DFT-HSE06 gives Nᵢ migration in 3C-carborundum (neutral charge state, unpaired electrons: 1) (remark: this method missed its lab check) a migration barrier (in all three dimensions) of 2.08 eV.
DFT-r2SCAN predicts that the Mo–vacancy pair moving on the Ta sublattice in rock-salt tantalum(IV) carbide (space group Fm3̄m) (remark: The lowest form has the vacancy as far from the guest as the definition allows, so they may repel, and be kept together only by the definition) has a migration barrier (in all three dimensions) of 4.91 eV and a top of the highest hop in which the guest moves of 4.59 eV.
DFT-HSE06 predicts that Caᵢ migration in rhombohedral yttrium oxide fluoride (space group R3̄m) (2+ charge state) (remark: In r2SCAN the search met a form with two or more host atoms on other elements' sites, 2.2 eV under the path's top) has a migration barrier (in all three dimensions) of 3.82 eV.
DFT-r2SCAN gives Bᵢ migration in bixbyite yttrium sesquioxide (3+ charge state) (remark: this method missed its lab check) a migration barrier (in all three dimensions) of 2.25 eV.
DFT-HSE06 predicts that Sᵢ migration in wurtzite beryllium monoxide (space group P6₃mc) (2- charge state) has a migration barrier (in all three dimensions) of 3.60 eV.
DFT-HSE06 predicts that Mnᵢ migration in orthorhombic disilicon dinitride oxide (space group Cmc2₁) (neutral charge state, unpaired electrons: 3) (remark: In HSE06 the form with 5 unpaired electrons is 0.12 eV lower, and its own barrier is 0.47 eV) has a migration barrier (along [0 0 1]) of 0.51 eV.
HSE06 on a learned potential's paths predicts that La vacancy diffusion in pyrochlore-type lanthanum zirconium oxide (ion charge: 3, path: the easiest) has a migration barrier of 2.65 eV.
DFT-HSE06 predicts that Cu migration by the interstitial mechanism in MoS2 (bulk 2H, charge +1) (remark: this method missed its lab check) has a migration barrier (within the (0 0 1) plane) of 0.38 eV.